DFT results

With golden rule with model ε(q) on k·p from HSE with spin-orbit coupling, exact exchange interpolated by composition, we obtain for In4P3Sb at a strain of −1% a direct electron Auger coefficient Cn (log10) of -29.58 cm⁶/s and a base-10 logarithm of the direct hole Auger coefficient of -27.75 cm⁶/s. Calculations on Ga2In2As3P at a strain of −2% with VASP (mBJ) yield a direct electron Auger coefficient Cn (log10) of -30.11 cm⁶/s and a height of the lowest X or L conduction-band minimum of 0.320 eV. With golden rule with model ε(q) on k·p from HSE with spin-orbit coupling, exact exchange interpolated by composition, we obtain for InAs at a strain of +1.2% a direct electron Auger coefficient Cn (log10) of -26.28 cm⁶/s and a base-10 logarithm of the direct hole Auger coefficient of -26.75 cm⁶/s. Calculations on In4AsP2Sb at a strain of −2% with VASP (HSE06, coarse mesh) yield a direct electron Auger coefficient Cn (log10) of -28.75 cm⁶/s, a base-10 logarithm of the direct hole Auger coefficient of -28.24 cm⁶/s and a height of the lowest X or L conduction-band minimum of 0.795 eV. With VASP (HSE06, coarse mesh), we obtain for the GaSb system under study a direct electron Auger coefficient Cn (log10) of -30.21 cm⁶/s and a height of the lowest X or L conduction-band minimum of 0.182 eV. With golden rule with model ε(q) on k·p from HSE with spin-orbit coupling, exact exchange interpolated by composition, we obtain for the Ga4As3Sb system under study a direct electron Auger coefficient Cn (log10) of -30.90 cm⁶/s. With VASP (mBJ), we obtain for Ga2In2As2PSb at a strain of −2% a direct electron Auger coefficient Cn (log10) of -29.89 cm⁶/s and a height of the lowest X or L conduction-band minimum of 0.369 eV.